Computed values

| crystal | system | theory | remark | enthalpy at 298 K relative to the separated reactants [kJ/mol] |
|---|---|---|---|---|
| reactant complex of the gas-phase reaction Al(CH3CH(CH3)O)(CH3)2 + SiCl(OSiH3)3 → Al(CH3)2Cl + Si(OSiH3)3(OCH(CH3)2) | singlet; second reactant: a molecular model of a chloride; surface modeled: silica | ωB97M-V//ωB97X-D3(BJ) | not checked against measurements | -106.4 |